Simulation summary

[r2SCAN molecular dynamics] MgO (magnesia) in Fm-3m, recoil event initiated on the oxygen sublattice, one 24.8 eV recoil event along [-0.24 -0.73 1] in a 184-atom cell at 0 K, 6-fold coordinated by Mg, launched 37° from the vector to a bonded neighbour, initial line of flight passing 0.7 Å from the O atom 2.9 Å ahead: number of surviving interstitials, off-site atoms and antisites = 2, number of atoms relocated to another lattice site of their own species = 0.00, final PKA displacement = 2.3 angstrom